First-principles data

| crystal | system | functional | remark | 0 K thermochemical limit for the reaction [eV] |
|---|---|---|---|---|
| gas-phase dissociative electron attachment e⁻ + As(iPr)3 → As(iPr)2 + iPr⁻ | - | PBE0-D3(BJ)//ωB97X-D3(BJ) | not checked against measurements | 2.73 |
| gas-phase dissociative ionization e⁻ + SeMe(NiPr2) → Se(NiPr2)⁺ + CH3 + 2 e⁻ | - | ωB97M-V//ωB97X-D3(BJ) | not checked against measurements | 9.48 |
| gas-phase dissociative electron attachment e⁻ + Rh(acac) → Rh⁻ + acac | acac: acetylacetonato | CCSD(T)//ωB97X-D3(BJ) | not checked against measurements; a ground state's spin is unsure; an atom's spin-orbit lowering may be too small | 2.21 |
| gas-phase ion-pair formation e⁻ + WCl5(OSiMe3) → WCl4(OSiMe3)⁺ + Cl⁻ + e⁻ | - | ωB97M-V//ωB97X-D3(BJ) | not checked against measurements | 6.40 |
| gas-phase ion-pair formation e⁻ + Y(NEtMe)2(OH) → Y(NEtMe)(OH)⁻ + NEtMe⁺ (rearranged) + e⁻ | - | PBE0-D3(BJ)//ωB97X-D3(BJ) | not checked against measurements | 7.98 |
| gas-phase dissociative electron attachment e⁻ + BMe2(CH2Ph) → BMe2⁻ + CH2Ph | - | r2SCAN-D4//ωB97X-D3(BJ) | not checked against measurements | 3.67 |
| gas-phase dissociative ionization e⁻ + AlCl2(Me-amd) → AlCl(Me-amd) + Cl⁺ + 2 e⁻ | Me-amd: N,N'-dimethylacetamidinato | CCSD(T)//ωB97X-D3(BJ) | not checked against measurements | 18.25 |
| fragmentation of the vapor-phase Pt(CO)3(py) complex on electron capture into a Pt(CO)3⁻ ion and a pyridine molecule | py: pyridine | PBE0-D3(BJ)//ωB97X-D3(BJ) | not checked against measurements | -1.08 |
| the gas-phase dissociative electron attachment e⁻ + MgH(NEt2) → Mg(NEt2)⁻ + H | - | CCSD(T)//ωB97X-D3(BJ) | not checked against measurements | 1.92 |
| electron-attachment-induced fragmentation of vapor-phase VCl3(NiPr2) into VCl2(NiPr2)⁻ and neutral Cl | - | r2SCAN-D4//ωB97X-D3(BJ) | not checked against measurements | 2.19 |
| gas-phase DEA of Pd(NH2)(acac) releasing the acac⁻ anion and neutral Pd(NH2) | acac: acetylacetonato | r2SCAN-D4//ωB97X-D3(BJ) | not checked against measurements | 0.49 |
| gas-phase dissociative ionization e⁻ + Hf(NiPr2)(OMe)3 → Hf(OMe)3⁺ + NiPr2 + 2 e⁻ | - | ωB97M-V//ωB97X-D3(BJ) | not checked against measurements | 9.96 |